Calculated properties

Q: What does BLYP give for orthorhombic ZrTa₅Mo₆ (space group #71) (remark: doubtful: it includes the strain energy of another functional's geometry)?
A: The E_form is -0.13 eV atom⁻¹.

Q: What does r2SCAN give for monoclinic MgBe₂Se₃ (space group #9)?
A: The E_form is -1.07 eV atom⁻¹.

Task: estimate the PET-OMAD-S (machine-learned potential) result for orthorhombic TiTaW₄ (space group #65).
Answer: E_form -0.09 eV atom⁻¹

Q: What does rSCAN give for tetragonal Ta₄Pt₅ (space group #139) (remark: doubtful: it includes the strain energy of another functional's geometry)?
A: The E_form is -0.54 eV atom⁻¹.

Task: estimate the SevenNet-l3i5 (machine-learned potential) result for tetragonal TiV₄Pt₅ (space group #123).
Answer: E_form -0.63 eV atom⁻¹

Task: estimate the r2SCAN result for Fr2SnI4 (space group I4/mmm).
Answer: E_form -1.37 eV atom⁻¹

Q: What does SOGGA give for monoclinic Ni₆CuAgSnPb₁₁ (space group #6) (remark: doubtful: it includes the strain energy of another functional's geometry)?
A: The E_form is 0.10 eV atom⁻¹.

Q: What does HSE06 give for BaSrCu2O8 (space group P1)?
A: The E_form is -1.06 eV atom⁻¹.

Task: estimate the PBEsol result for orthorhombic Co₅Ga₆ (space group #71).
Answer: E_form -0.34 eV atom⁻¹

Task: estimate the PBEsol result for monoclinic Mn₃Co₂IrSi₆ (space group #12).
Answer: E_form -0.55 eV atom⁻¹

Q: What does MACE-MPA-0 (machine-learned potential) give for monoclinic Pt₃Zn₂O₈ (space group #12)?
A: The E_form is -0.91 eV atom⁻¹.

Q: What does mBEEF give for a nanosheet of rhombohedral Na₂HfI₆ (space group #148) (1 ML) (remark: doubtful: it includes the strain energy of another functional's geometry)?
A: The E_form is -1.28 eV atom⁻¹.